HISS run on Hf2InC [R3m] finished: density of states within about 0.4 eV of the Fermi level = 0.208 states/eV per atom
r2SCAN+D3(BJ) run on Zn₂CuMgSe₄ [I4̄2m, No. 121], (1 0 0)-oriented surface, 8.4 Å thick finished: work function = 3.8 eV
HSEsol run on InCdSbSe [R3m, No. 160], (112̄0)-oriented surface, 9.0 Å thick finished: ionization energy = 5.5 eV
r²SCAN run on Zr2TiN3 [P-62c] finished: density = 6.160 g/cm³, mean distance to the nearest neighbour = 2.190 Å, lattice constant a = 5.350 Å, lattice constant c = 5.922 Å, mean distance from Ti to its 3 nearest neighbours = 2.194 Å, mean distance from Zr to its 3 nearest neighbours = 2.191 Å
LDA run on Al6C3N2 [R-3m], Nb substituting for Al (next to 1 N), 1 in 24 (remark: doubtful: it includes the strain energy of another functional's geometry) finished: substitution energy = 1.9 eV
HSE06 run on RuRh2Pt [I4/mmm], (100) surface, 5.7 Å film finished: density of states within about 0.2 eV of the Fermi level = 0.865 states/eV per atom
BEEF-vdW run on NbZr₂Hf₂N₅ [I4mm, No. 107], substitutional carbon on the nitrogen site (next to 4 Hf and 2 Zr), 1 of 25 replaced finished: density of states within about 0.4 eV of the Fermi level = 0.316 states/eV per atom
EV93 run on Pt₇Ba₃B₂ [C2/m, No. 12], neutral platinum-site vacancy (13-fold site), 36-atom simulation cell finished: density of states within about 0.4 eV of the Fermi level = 0.305 states/eV per atom
r²SCAN run on Mg6PtAg2 [P-3m1], (10-11) surface, 3.7 Å film finished: surface energy = 0.9 J/m2
r2SCAN+D3(BJ) run on ZrTaS₄ [P2/m, No. 10], neutral sulfur-site vacancy (next to 1 Ta and 2 Zr), 24-atom simulation cell finished: density of states within about 0.4 eV of the Fermi level = 0.415 states/eV per atom
GW (G₀W₀@HSE06) run on BiMgBaH [P3m1, No. 156] finished: theoretical widest gap near the Fermi level = 2.317 eV, theoretical gap between filled and empty levels = 2.317 eV
r²SCAN run on Sc₂MgGeO₆ [R3, No. 146], substitutional yttrium on the scandium site (site 1 of 2), 1 of 14 replaced finished: substitution energy = 0.3 eV
vdW-DF run on Al₃NiRh₂TiHf₂ [Amm2, No. 38], substitutional germanium on the aluminum site (10-fold site), 1 of 9 replaced finished: density of states within about 0.4 eV of the Fermi level = 0.492 states/eV per atom
LDA run on TiMg₆O₈ [Fm3̄m, No. 225], substitutional antimony on the magnesium site, 1 of 24 replaced (remark: doubtful: it includes the strain energy of another functional's geometry) finished: substitution energy = 7.2 eV
PBEsol run on VTi₄N₄ [I4/m, No. 87] finished: energy of formation = -1.7 eV/atom
N12 run on ordered Mg₀.₃₇₅Cd₀.₂₅Zn₀.₃₇₅Se [Pm, No. 6], substitutional gallium on the zinc site (site 2 of 3), 1 of 6 replaced (remark: doubtful: it includes the strain energy of another functional's geometry) finished: substitution energy = 1.0 eV
r²SCAN run on NiPdK₂H₆ [P3̄m1, No. 164], (112̄0)-oriented surface, 8.4 Å thick finished: distance between the film's outermost nuclei = 7.456 Å, shortest distance between two atoms = 1.558 Å
r²SCAN run on LuSeO₃F [P2₁/m, No. 11], (0 1 0)-oriented surface, 13.8 Å thick finished: electron affinity = 2.6 eV
r²SCAN run on ZrTiNbSb [I4/mmm] finished: transverse speed of sound in a polycrystal = 2.924 km/s, elastic Debye temperature = 359.6 K
r²SCAN run on Mo₃Ti₃Ge₂Si [P31m, No. 157], neutral molybdenum-site vacancy, 27-atom supercell, elemental reference states finished: defect formation energy = 1.5 eV
LDA run on BiKSSe [R3m, No. 160], (112̄0)-oriented surface, 6.2 Å thick (remark: doubtful: it includes the strain energy of another functional's geometry) finished: surface energy = 0.6 J/m2
HSE06 run on K2IrCl2Br4 [C2/m], (110) surface, 11.5 Å film finished: ionization energy = 6.8 eV
MACE-MPA-0 (machine-learned potential) run on Hf4C2SiGe [P-6m2], (11-20) surface, 6.5 Å film finished: surface energy = 1.9 J/m2
r²SCAN run on InGaS2 [I4/mcm], neutral S vacancy, 32-atom cell finished: mean outward shift of the defect site's first shell of neighbours = -0.255 Å, largest shift of a host atom = 0.280 Å